Compound; Symmetry; System; Functional; Remark; Ionization potential [eV]
Sr2SeBr2; R-3m; freestanding sheet, 2-layer; rVV10; -; 6.7
HgZnTe2; I-42d; (110) surface, 8.9 Å film; HSE12s; -; 5.6
Ca3N2; P-3m1; (11-20) slab, 11.5-Å-thick slab; MVS; -; 2.9
AuHS; Aem2; freestanding sheet, layer number N = 1; LDA; -; 5.0
WSSe; Pmma; freestanding sheet, 4-layer; r2SCAN+D3(BJ); -; 5.1
CsBr3; Pnma; (001) surface, 14.3 Å film; HISS; -; 7.6
Ga2AlB2P5; Cm; (0 1 0) slab, 5.3-Å-thick slab; HSE06; -; 5.8
Al2Te5; C2/m; freestanding sheet, 3-layer; rVV10; -; 4.9
SnZnSSe; R3m; sheet, 1 layer; rev-vdW-DF2; doubtful; 5.9
In6TeS2Se3; Cm; freestanding sheet, layer number N = 1; r2SCAN+D3(BJ); doubtful; 6.0
LiAgC2; P-6m2; (11-20) slab, 9.4-Å-thick slab; r2SCAN+rVV10; -; 6.0
Cd3Se2Te; Imm2; (1 0 0) slab, 13.2-Å-thick slab; PBEsol; -; 5.5
Ga2AlAsSe3; Cm; (010) surface, 9.7 Å film; HSE12; doubtful: the cell's symmetry or starting geometry may have kept it from a lower structure; 6.0
KCd2Zn2As3; R-3m; (11-20) slab, 8.4-Å-thick slab; HSE12; -; 4.5
TeAsCl; P3m1; freestanding sheet, 2-layer; r2SCAN+D3(BJ); doubtful; 3.9
SnTeS4; C2/m; freestanding sheet, layer number N = 1; HSE12; -; 6.4